{"formula": "HfO2", "sg": "Pca21", "case": "F on O's site next to Y on Hf's site, charge +1, spin 1/2, on the O site with 3 Hf at a mean 2.10 Å, about C1 symmetry, nucleus: O with 3 Hf at 2.04 to 2.28 Å, 2.39 Å from the atom with the most spin", "xc": "HSE06", "remark": "the electron may be partly the host's own", "oxygen-17 hyperfine interaction tensor eigenvalue closest to zero [MHz]": 6.36, "¹⁷O principal hyperfine coupling constant (middle by magnitude) [MHz]": 7.12, "largest-magnitude principal value of the ¹⁷O hyperfine tensor [MHz]": -116, "A_iso^core(¹⁷O) [MHz]": 35.2}
{"formula": "α-quartz silicon dioxide", "case": "Ge substituting for Si adjacent to B substituting for Si, total magnetic moment 1 μB for q = -2 and 0 μB for q = -3, metastable configuration at q = -3", "xc": "HSE06", "remark": "one charge is never the lowest (negative U); the pair isn't bound at some charges; an unsure charge correction", "mass-weighted displacement ΔQ between charge states -2 and -3 [amu^½ Å]": 4.60, "max. atomic displacement, -2/-3 [Å]": 0.72}
{"formula": "Li/Ta co-doped rocksalt GaN with 4.17% Li and 4.17% Ta on the cation sites", "case": "zero pressure, one Ga44Li2Ta2N48 SQS", "xc": "LDA", "remark": "the same calculation in HSE06 missed its lab check", "theoretical bandgap (counting any defect levels) [eV]": 0.8}
{"formula": "B4 zinc(II) oxide", "case": "interstitial Fe, defects with charge +3 and 5 unpaired electrons, no phonon scattering by free carriers, mean over crystal directions", "xc": "HSE06 (partly with r²SCAN force constants) + T-matrix and Boltzmann transport", "remark": "the same calculation in r2SCAN missed its lab check on dopants that give free carriers; the defect's scattering is probably a little low; leaves out scattering by the defect's spin or reorientation", "300 K lattice thermal conductivity at a defect density of 1E17 cm-3 [W/m·K]": 53.9, "lattice thermal conductivity κL (300 K, 1e18 defects/cm³) [W/m·K]": 52.1, "300 K lattice thermal conductivity at a defect density of 1E19 cm-3 [W/m·K]": 42.7, "phononic thermal conductivity at room temperature with 1 × 10²⁰ defects per cubic centimeter [W/m·K]": 22.2, "κL at room temperature with 1 × 10²¹ defects/cm³ [W/m·K]": 7.44}
{"formula": "gas-phase dissociative electron attachment e⁻ + NiMe2(cod) → NiMe(cod)⁻ (rearranged) + CH3", "case": "cod: 1,5-cyclooctadiene", "xc": "r²SCAN-D4//ωB97X-D3(BJ)", "remark": "not checked against measurements", "thermodynamic threshold (T = 0 K) [eV]": 1.53}
{"formula": "bare β-Si3N4(0001)", "case": "O atom (in CO; bonded to C) of reacted Mo(CO)6 (split into C5MoO5 (on N and Si) and CO (on N and Si)), coverage 0.67 per nm²", "xc": "r²SCAN on r²SCAN+rVV10 geometries", "remark": "the surface is metastable, as it has a lower form; other products may be lower; less sure, as electrons probably drifted into a level that the hole pulls down", "Bader charge on core-ionised O, counting the hole's positive charge [e]": -0.69, "number of electrons gained by the adsorbate on core-hole formation from Bader analysis, which overestimates the charge transfer": 0.55}
{"formula": "a-InGaZnO (In:Ga:Zn = 5:1:6)", "case": "metal atom (of those within 4 Å) whose 1s level changes most at interstitial H (charge +1)", "xc": "LAK ΔSCF on r²SCAN geometries", "remark": "not checked against measurements; a learned potential made the glass; without the cell's charged background, about 0.2 eV higher per unit of positive charge; some sites aren't minima in HSE06; some sites include a lasting rearrangement of the glass", "Zn 2p binding energy minus its mean value in the defect-free film (averaged over 17 Zn sites) [eV]": 0.14, "ΔEB(Zn 2p) relative to the Zn average in the defect-free film (minimum of 17 Zn sites) [eV]": -0.58, "shift in Zn 2p core-electron binding energy (ΔCEBE) from the Zn average of the film without defects, maximum of 17 zinc sites [eV]": 0.61}
{"formula": "hydrogenated amorphous carbon (a-C:H, 36 at.% H, C96H54 cell)", "case": "reaction C=C + HCl → C(Cl)-CH of one molecule with one C=C bond, at one 1.34 Å bond picked for a low transition state, with the attacked C bonded to 3 C, and the double bond's other C to 1 H and 2 C at angles of 119° and 126° to the bond, at the transition state", "xc": "r²SCAN+rVV10", "remark": "the glass is a bond-switching model", "imaginary normal-mode frequency with the remainder of the glass matrix immobilized [1/cm]": 388, "distance from the attacked C to the double bond's other C [Å]": 1.45, "C(attacked)–Cl(molecule) distance [Å]": 2.90, "distance between the Cl of the molecule and the transferred H [Å]": 2.10, "distance from the double bond's other C to the transferred H [Å]": 1.13}
{"formula": "a free-standing (11-20) film of 4 cation layers cut from α (corundum, R-3c) Ga2O3", "case": "indexed on a 5.0 × 5.0 × 13.4 Å cell, bare", "xc": "PBEsol on r²SCAN+rVV10 geometries", "remark": "not checked against measurements", "magnitude of the vacuum potential step across the slab [eV]": 0.00}
{"formula": "HZO", "sg": "Pc", "case": "N substituting for O adjacent to N substituting for O, atomically ordered alloy, global-minimum geometry for each charge state q", "xc": "HSE06", "remark": "the spin is unsure; not checked against measurements", "relaxation volume at charge +2, Fermi level at the top of the valence band [Å^3]": 8.0, "defect relaxation volume in charge state +2 at EF = E_CBM [Å^3]": 11.5, "formation energy shift per percent of tensile biaxial (001) strain, q = +2, at EF = EV [meV/%]": -111, "slope of defect formation energy vs. tensile strain, uniaxial stress along [100], charge +2, Fermi level at the valence band edge [meV/%]": -35}
{"formula": "pre-reaction complex of the gas-phase insertion HfI4 + SiHCl → Hf(SiHClI)I3", "case": "2S+1 = 1", "xc": "ωB97X-D3(BJ)", "hafnium–iodine distance for the bond that the reaction cleaves [Å]": 2.76, "Hf-I MBO (bond broken on reaction)": 0.79, "d(Hf–Si) for the bond formed by the reaction [Å]": 3.32, "Mayer bond order of the Hf–Si bond formed in the reaction": 0.20, "d(Si–I) for the bond formed by the reaction [Å]": 2.69, "Mayer bond order of the Si–I bond formed in the reaction": 0.68}
{"formula": "Ge_db + F (site back-bonded to three Ge) near the interface of a GeO2 film on a Ge(001) substrate", "case": "z = 1.4 Å into Ge, with z = 0 at interface 2", "xc": "HISS", "remark": "one site in one model; the site was built around H, so may be tight; a lower structure may be missing; not checked against measurements", "E_bind of F (isolated-atom reference, positive = stable against loss of the atom), same charge 0 with and without the atom [eV]": 4.26, "dissociation energy to release a free F atom with the Fermi level at the VBM of Ge (positive if bound) [eV]": 4.26, "F binding energy with respect to the isolated atom, Fermi energy at the centre of the Ge band gap (positive if binding is favourable) [eV]": 4.15, "Eb vs. free F atom (EF = EC of Ge, positive if bound) [eV]": 3.69}